DFT results

At the PET-OMat-S (machine-learned potential) level, Ni5Ge [C2/m] shows a Hill-averaged shear modulus GH of 65.00 GPa, an isotropic Young's modulus in the Voigt–Reuss–Hill (VRH) scheme of 174.9 GPa, a Poisson's ratio (Hill) of 0.346, an isotropic aggregate VP of 5.502 km/s, a transverse elastic wave velocity in the polycrystal of 2.673 km/s and a Debye temperature (elastic) of 400.4 K.
At the SevenNet-l3i5 (machine-learned potential) level, Ti2Co3Cu2 [R3m] shows a Hill-averaged shear modulus GH of 27.15 GPa, an isotropic Young's modulus in the Voigt–Reuss–Hill (VRH) scheme of 77.35 GPa, an elastic constant C11 of 224.1 GPa, an elastic constant C12 of 130.6 GPa, an elastic constant C13 of 139.7 GPa and an elastic constant C33 of 286.8 GPa.
At the PET-OMat-S (machine-learned potential) level, Pd5Si3 [Cmmm] shows a Hill-averaged shear modulus GH of 28.90 GPa, an isotropic Young's modulus in the Voigt–Reuss–Hill (VRH) scheme of 81.18 GPa, a Poisson's ratio (Hill) of 0.405, an isotropic aggregate VP of 4.519 km/s, a transverse elastic wave velocity in the polycrystal of 1.810 km/s and a Debye temperature (elastic) of 250.3 K.
At the MACE-MPA-0 (machine-learned potential) level, Cd2ZnS3 [P3m1] shows a Hill-averaged shear modulus GH of 17.41 GPa, an isotropic Young's modulus in the Voigt–Reuss–Hill (VRH) scheme of 47.18 GPa, an elastic constant C11 of 82.36 GPa, an elastic constant C12 of 39.11 GPa, an elastic constant C13 of 36.35 GPa and an elastic constant C33 of 101.4 GPa.
At the SevenNet-l3i5 (machine-learned potential) level, Hg2Zn2S3Te [Cm] shows a Hill-averaged shear modulus GH of 16.61 GPa, an isotropic Young's modulus in the Voigt–Reuss–Hill (VRH) scheme of 44.95 GPa, a Poisson's ratio (Hill) of 0.353, an isotropic aggregate VP of 3.463 km/s, a transverse elastic wave velocity in the polycrystal of 1.649 km/s and a Debye temperature (elastic) of 187.2 K.
At the rVV10 level, C28H14I2N4 [P-1] shows a Hill-averaged shear modulus GH of 6.24 GPa, an isotropic Young's modulus in the Voigt–Reuss–Hill (VRH) scheme of 16.47 GPa and a Poisson's ratio (Hill) of 0.320.
At the MACE-MPA-0 (machine-learned potential) level, Co6Cu [C2/m] shows a Hill-averaged shear modulus GH of 93.89 GPa, an isotropic Young's modulus in the Voigt–Reuss–Hill (VRH) scheme of 242.0 GPa, a Poisson's ratio (Hill) of 0.289, an isotropic aggregate VP of 5.947 km/s, a transverse elastic wave velocity in the polycrystal of 3.240 km/s and a Debye temperature (elastic) of 482.9 K.
At the BEEF-vdW level, selenium dioxide [Fm-3m] shows a Hill-averaged shear modulus GH of 48.25 GPa, an isotropic Young's modulus in the Voigt–Reuss–Hill (VRH) scheme of 131.2 GPa, a ΔE (vs. P1 phase) of 684.5 meV atom⁻¹, a Poisson's ratio (Hill) of 0.359 and an isotropic aggregate VP of 6.323 km/s.